Formula & Symmetry & Case & Method & Remark & Result \\
\hline
Rh & - & diffusion of the Mg_Rh-V_Rh complex, path: the lowest for long-range travel & RPBE & - & activation barrier for hopping 1.76 eV \\
TiTaN2 & I41/amd, #141 & interstitial nickel (Ni_i) diffusion, ordered alloy & RPBE on r2SCAN geometries & not checked against measurements & migration barrier Em (∥ [100]) 0.70 eV; migration barrier in all three dimensions 0.81 eV; solution energy at the highest saddle point, relative to bulk Ni 6.32 eV \\
CaSi2 & R-3m, #166 & calcium-on-silicon-site plus silicon monovacancy pair & RPBE & the same calculation in r2SCAN missed its lab check on diffusion in compounds; a lower path may exist & migration barrier perpendicular to the c axis 2.38 eV; activation energy for diffusion in the basal plane (formation + migration), stoichiometric crystal at 300 °C 4.83 eV \\
monoclinic Ga2O3 & - & diffusion of the Hf_Ga-V_Ga complex, path: the lowest for long-range travel along one line, charge -2 & PBEsol & depends on the cell's size; not checked against measurements & activation barrier for hopping 2.50 eV; ΔVm (> 0 if the migration barrier rises under compression) 1.0 Å³; slope of migration energy vs. tensile biaxial strain in the (001) plane 127 meV/%; slope of the hopping barrier versus tensile strain for uniaxial loading along [100] 103 meV/% \\
Zr adatom on the mixed Al/Zr-terminated ZrAl(001) surface (CrB structure) & - & bulk-terminated surface & PBEsol & the same calculation in r2SCAN missed its lab check on pure metals' adatoms; its lowest form is Zr on Al's site plus Al adatom; this ideal face wouldn't be stable in equilibrium & energy barrier to migration parallel to [100] 1.75 eV; ETS − E(unreconstructed defect) for migration along [100] 0.68 eV \\
HfZrO4 & Pc & Fe migration by the interstitial mechanism, an ordered alloy, path: the lowest for long-range travel along one line, charge +3 & PBEsol & a change of spin could lower the barrier; not checked against measurements & activation barrier for hopping 3.09 eV \\
ZrN & Fm-3m & Ti migration by the vacancy mechanism, on Zr's site, paired with a vacancy of Zr & PBEsol on r2SCAN geometries & not checked against measurements; activation energies built on it missed their lab check & migration barrier in all three dimensions 4.14 eV; E_saddle,max (solute hops) − E_min (solute–vacancy pair) 3.60 eV \\
diffusion of the interstitial C along the coincidence interface of tetragonal WSi2(110) with Ti-terminated TiN(111) & - & 4:9 lattice match, 0.2° rotation, strains of 1.2% and 0.4% in TiN & PBEsol & the same calculation in r2SCAN missed its lab check; an idealized interface & [-111] migration barrier 1.95 eV; Em in the plane, perpendicular to [-111] 1.95 eV; minimum migration barrier over directions, relative to the bulk value 1.03 eV; migration barrier in the easiest direction minus the bulk's, plus the segregation energy -2.56 eV \\
zinc-blende Si0.5Ge0.5 & - & interstitial vanadium diffusion, an ordered alloy, path: the lowest for long-range travel, charge +2 & r²SCAN & not checked against measurements & activation barrier for hopping 1.45 eV; ΔVm (> 0 if the migration barrier rises under compression) 8.7 Å³; dE_m/dε for in-plane biaxial strain, (001) plane (ε > 0 in tension, min. over orientations) -65 meV/%; strain derivative of the migration barrier for biaxial strain in the (001) plane (tensile positive), maximum over orientations -49 meV/%; lower limit over orientations of the slope of hopping barrier versus tensile strain, uniaxial loading along [110] -41 meV/%; highest change in migration barrier per unit tensile strain over all orientations, uniaxial stress along [110] -6 meV/% \\
Al3Sc & Pm-3m & Zn migration by the vacancy mechanism, on Al's site, paired with a vacancy of Al & optB86b-vdW on r2SCAN geometries & not checked against measurements; activation energies built on it missed their lab check & migration barrier in all three dimensions 0.95 eV; E_saddle,max (solute hops) − E_min (solute–vacancy pair) 0.80 eV \\
diffusion of the Si self-interstitial in bulk MnP-type NiSi & - & - & RPBE & not checked against measurements; the defect's lowest form includes an antisite, and might come apart & barrier to migration 1.05 eV \\
hexagonal La2O3 & - & interstitial cobalt (Co_i) diffusion, path: the lowest for long-range travel within one plane, charge 0 & HSE06 & not checked against measurements & activation barrier for hopping 0.66 eV \\
W & Pm-3n, #223 & vacancy-mediated migration of copper, substitutional on the W site, paired with V_W & RPBE on r2SCAN geometries & not checked against measurements & migration barrier in all three dimensions 2.87 eV; E_saddle,max (solute hops) − E_min (solute–vacancy pair) 2.38 eV; solute–vacancy binding enthalpy at 0 K (positive when the pair is bound) 0.17 eV \\
monoclinic HfO2 & P21/c, #14 & interstitial chromium (Cr_i) diffusion, path: the lowest for long-range travel along one line, charge +3 & PBEsol & not checked against measurements & activation barrier for hopping 2.42 eV \\
α-Al2O3 & - & diffusion of the F_O-V_O complex, path: the lowest for long-range travel, charge +1 & r²SCAN & a doubtful electronic state; not checked against measurements & activation barrier for hopping 4.55 eV \\
GaP & - & interstitial silicon (Si_i) diffusion, path: the lowest for long-range travel, charge 0 & PBEsol & not checked against measurements & activation barrier for hopping 0.58 eV \\